DFT results

When a short-circuited Pt(001)/BaTiO3(001)/Pt(001) capacitor with a tetragonal P4mm film (21 cation planes thick, ending in TiO2, fcc Pt strained to fit the film, abrupt single-domain model) is calculated with PBEsol with a finer k-mesh on r2SCAN+rVV10 geometries (remark: the same calculation in HSE06 missed its lab check; carriers spilled into the film in r2SCAN+rVV10, so barriers and fields reflect a pinned band edge, not the interface), the electron barrier (interface that the polarization points away from) is 0.27 eV, the electron barrier (interface that the polarization points toward) is -0.18 eV, the hole barrier (interface that the polarization points away from) is 1.54 eV and the hole barrier (interface that the polarization points toward) is 1.99 eV.
We ran r²SCAN on Ge (space group Fd-3m, cubic) (in shear on (110) along [001], other stresses relaxed) and found that its true shear stress (at 1.4% shear strain) is 0.93 GPa, its true shear stress (at 3.5% shear strain) is 2.32 GPa, its true shear stress (at 7% shear strain) is 4.56 GPa, its true shear stress (at 10.5% shear strain) is 6.64 GPa, its true shear stress (at 14% shear strain) is 8.52 GPa and its true shear stress (at 17.5% shear strain) is 10.3 GPa.
We ran DD-PBE0 on HSE06 geometries on Ga on Zn's site next to a vacancy of Zn in wurtzite ZnO (space group P63mc) (charge 0, spin 1/2, about C1 symmetry, nucleus: Zn with 4 O at 1.97 to 1.98 Å, 3.55 Å from the atom with the most spin) (remark: the isotropic part lacks core polarization) and found that its isotropic ⁶⁷Zn hyperfine coupling a is -1.88 MHz and its axial ⁶⁷Zn hyperfine coupling b (A∥ = a + 2b) is -0.12 MHz.
When the Ga-O cleavage reaction in the wet etch of Ga silicate by aqueous HF2⁻ (model cluster Ga(OH)2(H2O)-OSi(OH)3) (3 further explicit waters, etchant at 1 mol/L, a path on which the metal first binds the new group) is calculated with PBE0-D3(BJ)/SMD//B3LYP-D4 (remark: this method missed its lab check; the change with temperature is unreliable; the metal has fewer neighbors than in many solids, so may react far more easily than its film; the metal may hold too few waters; ωB97M-V's barriers on metals are below measured ones; forms with a further bridge, which can be much lower, were left out), the log10 of the Eyring rate per bond in s⁻¹ (80 °C, 1 mol/L of etchant) is 7.3.